Calculations on the reaction Ti(CH3)Cl3* → TiCl3* + CH3* on Al-terminated γ-TiAl(110) precovered with 3.7 CH3CH(CH2)CH3 per nm² (1.37 nm² cell) with harmonic transition-state theory on r2SCAN+rVV10//rev-vdW-DF2 (remark: the same calculation in rev-vdW-DF2 missed its lab check on clean surfaces' barriers; the layer rearranges into a higher form than its reference, and a lower one may exist; the saddle has no imaginary mode on a rigid slab; may include a further rebuilding of the surface; the slab's lower magnetic state isn't used; may be too fast, as any rise to the separated fragments isn't counted) yield a log10 k_fwd (s⁻¹) at 200 °C of 5.6, a log10 k_fwd (s⁻¹) at 300 °C of 7.0 and a log10 k_fwd (s⁻¹) at 400 °C of 8.0.

With harmonic transition-state theory on RPBE//rev-vdW-DF2, we obtain for N(CH3)2 ligand loss, Al(N(CH3)2)3* → Al(N(CH3)2)2* + N(CH3)2*, on the Al/Ni-terminated NiAl(110) surface carrying 6.1 preadsorbed Cl atoms per nm² (1.64 nm² cell) (remark: the layer rearranges into a higher form than its reference, and a lower one may exist; the search may have missed a lower arrangement of the layer; may be too fast, as any rise to the separated fragments isn't counted; the reactant is unbound in this method, so this means little) a log10 k_fwd (s⁻¹) at 200 °C of 7.5, a log10 k_fwd (s⁻¹) at 300 °C of 8.7 and a log10 k_fwd (s⁻¹) at 400 °C of 9.5.